Simulation summary

[r2SCAN] ordered TiSe1.5S1.5 in Pm: calculated density = 4.28 g cm⁻³, energy above the lowest-energy combination of other phases = 49 meV atom⁻¹, cohesive energy = 4.26 eV/atom
[r2SCAN] Ti2Si2AsTe in P4/nmm: calculated density = 5.73 g cm⁻³, cohesive energy = 4.62 eV/atom, DOS at E_F = 0.37 per eV per atom